Simulation summary

Calculations on the (110) surface of AlAsO4 (P2/c) with r²SCAN yield an E_surf of 1.29 J m⁻².